Formula	Space group	System	Functional	Remark	Result
the gas-phase reaction CuCp(OH2) → CuCp + H2O	-	-	r²SCAN-D4//PBE0-D3(BJ)	this method missed its lab check	BDE at 298 K 103.7 kJ/mol
non-crystalline In–Ga–Zn oxide with [In]:[Ga]:[Zn] = 3:1:1	-	Zn atom (bonded to 4 O; 1.96 Å from the defect) at an O vacancy holding one H (charge +1; as H on metal; the missing O was bonded to 1 In and 3 Zn; nearest metals Zn at 2.0 Å, Zn at 2.1 Å, Zn at 2.4 Å, In at 2.5 Å and In at 3.0 Å)	r2SCAN meta-GGA	not checked against measurements; a learned potential made the glass; without the cell's charged background, about 0.2 eV higher per unit of positive charge; with the core hole its sign may differ	initial-state zinc 1s core-electron binding energy minus its mean value in the film without defects 0.23 eV; initial-state contribution to the Zn 1s binding energy shift, referenced to the same atom with no defect present 0.41 eV
Cu (111), bare	-	reaction [C2H3O2]* + HfCl4 → Cl* + [C2H3O2]HfCl3* at a full inhibitor layer of acetic acid (bound by AcOH → C2H3O2* + ½ H2; 6.7 per nm²), surface cell area 1.48 nm², p = 10 Pa	transition-state theory on optB88-vdW//r²SCAN+rVV10	not checked against measurements; the product can fall back, so it assumes a further step that takes 1 s; with estimated vibrations	log10 of the net rate per site in s⁻¹ at 150 °C, for this reaction in the absence of competing ones 0.9; log10 of the net rate per site in s⁻¹ at 250 °C, for this reaction in the absence of competing ones -1.6; log10 of the net rate per site in s⁻¹ at 350 °C, for this reaction in the absence of competing ones -3.3
gaseous GeCl3(OiPr)⁺	-	doublet, cation of: trichloro(isopropoxy)germane	ωB97X-D3(BJ)	the ion is at best metastable	Hirshfeld charge of the germanium atom 0.52 e; min. signed Hirshfeld charge on one Cl atom -0.02 e; most positive Hirshfeld charge on a single Cl atom -0.01 e; Hirshfeld partial charge of the isopropoxo ligand 0.52 e; Hirshfeld N_α − N_β for the Ge atom 0.01; lowest Hirshfeld spin population on a single Cl atom 0.00
single-silanol-terminated (101) surface of α-cristobalite SiO2 with a hydroxyl density of 4.9 nm⁻²	-	etch step (*O)3SnF + HF(g) → (*O)2SnF2···*OH (HF adding across the Sn-O back bond; Sn in place of the reacting Si atom), 1.63 nm² supercell	transition-state theory on RPBE//r²SCAN+rVV10	r2SCAN+rVV10 missed its lab check on barriers	log₁₀[r(1 Torr, 25 °C)/s⁻¹] for reaction from the gas phase (r per free site) 1.8; log₁₀[r(1 Torr, 250 °C)/s⁻¹] for reaction from the gas phase (r per free site) 2.0; log₁₀[r(1 Torr, 600 °C)/s⁻¹] for reaction from the gas phase (r per free site) 2.1
slab model of the orthorhombic Pca21 Hf0.5Zr0.5O2 (001) surface (free-standing, 6 cation layers)	-	polar axis c, Hf and Zr in alternate planes, with 1 × (O replaced by N on the positive face and H⁺ added on the negative face) per 26 Å² cell	r²SCAN on r²SCAN+rVV10 geometries	not checked against measurements	surface energy (mean of both faces, relative to the crystal and free NH3 and H2O at 0 K) 2.42 J m-2; formation energy relative to bulk monoclinic P21/c and gas-phase NH3 and H2O at 0 K 720.9 meV per cation; ΔE_bulk of the parent phase relative to the m-phase (P21/c) 55.3 meV per cation
Pt (111), bare	-	reaction Hf(NMe2)4 → Hf(NMe2)3* + NMe2* (Hf(NMe2)4 = tetrakis(dimethylamido)hafnium) at a full inhibitor layer of butanethiol (bound by BuSH → C4H9S* + ½ H2; 5.4 per nm²), less one molecule per cell,, surface cell area 1.67 nm², p = 10 Pa	transition-state theory on r²SCAN+rVV10	not checked against measurements; a surface atom is drawn up, over an unknown barrier; an unconfirmed saddle; the inhibitors move aside, over an unknown barrier; with estimated vibrations	log10 of the frequency factor for reaction of the adsorbed molecule in s⁻¹ at 250 °C 7.9; common logarithm of the forward reaction rate coefficient (per second, from the adsorbed state) at 250 °C -16.6
ionizing collision of an electron with a free OsO2F2 molecule producing OsOF2 + O⁺ + 2e	-	-	PBE0-D3(BJ)//ωB97X-D3(BJ)	not checked against measurements	reaction threshold energy from thermochemistry at 0 K 18.47 eV
thermal atomic layer deposition of CoAl on the Al/Co-terminated CoAl(110) surface with Co(iPr-DAD)2 followed by Al(CH3)3 and then H2	-	doses: 10 Pa for 2 s then 100 Pa for 10 s then 100 Pa for 10 s, with 5 s purges, iPr-dad: 1,4-diisopropyl-1,4-diazabutadiene	a mean-field microkinetic model on rev-vdW-DF2 (worse than guessing on published processes)	this model missed its lab check; the model has no sink for the precursor's carbon, so any that stays limits growth; self-limited growth, off the film's composition, with solid Al4C3 favoured	net GPC (Al, 300 °C) 3.5 atoms/nm²; net GPC (Co, 300 °C) 0.32 atoms/nm²
amorphous form of InGaZnO4	-	O atom (bonded to 2 Ga and 1 Zn at 1.83 to 2.00 Å), defect-free quenched configuration #3	r²SCAN with semicore states	such values missed their lab check; a learned potential made the glass	oxygen-17 quadrupolar coupling C_Q 6.22 MHz
4H-SiC	P63mc	Pd on Si's site, on the 2b site with 4 C neighbours at a mean 1.89 Å	DD-RSH-CAM	less sure for a partly filled d or f shell	transition level ε(2−/−) measured from the VBM 2.71 eV; transition level ε(2−/−) measured down from the CBM 0.62 eV
Pt6Si5	P2_1/m, monoclinic	-	r²SCAN+rVV10//rev-vdW-DF2	not checked against measurements	harmonic-level free energy change on formation from the elements at 200 °C -0.710 eV atom⁻¹; harmonic-level free energy change on formation from the elements at 300 °C -0.711 eV atom⁻¹; harmonic-level free energy change on formation from the elements at 400 °C -0.712 eV atom⁻¹